Calculated properties

[DFT-r2SCAN] Zn3IrSc4 (space group #123), neutral Sc on the Zn site (Sc(Zn)) (site 1 of 3), calculated in a cell of 32 atoms: average outward breathing displacement of the defect's nearest neighbours = 0.100 angstrom, maximum change in position of a host atom = 0.111 angstrom
[MACE-MPA-0 (machine-learned potential)] GaIn5P3As3 (space group #25), neutral vacant In site (Va(In)) (site 4 of 5), 24-atom supercell, referenced to the pure elements: energy of formation = 2.76 eV
[SCAN] ordered Sc0.375Ga0.375Al0.25N (space group #81), neutral Li in an interstitial position (Li(i)), 32-atom supercell, referenced to the pure elements (remark: doubtful: it includes the strain energy of another functional's geometry): energy of formation = 1.46 eV
[DFT-HSE06] BiIrSc(110) slab (space group #216), film thickness 11.3 Å: density of states within about 0.2 eV of the Fermi energy = 0.461 states/eV per atom
[DFT-PBEsol] Sn3AgRh4La2 (space group #21), Pb-on-Sn substitution (Pb(Sn)) (8-fold site), 1 in every 9 substituted: substitution energy E_sub = 0.73 eV
[optPBE-vdW] FePd2Cu (space group P4/mmm), (110) surface, 3.8 Å film (remark: doubtful: it includes the strain energy of another functional's geometry): specific surface energy = 1.69 J m-2
[DFT-r2SCAN] SrPdZnGa2 (space group I-4m2): unit-cell edge length a = 4.428 angstrom, lattice constant c = 10.30 angstrom, density ρ = 6.562 g/cm^3, mean nearest-neighbour distance = 2.715 angstrom, shortest interatomic distance = 2.545 angstrom
[r²SCAN-L] Al9Ir2Ca (space group #191), Cu-on-Ir substitution (Cu(Ir)), dopant: Cu, 16.7%: density of states within about 0.4 eV of the Fermi energy = 0.251 states/eV per atom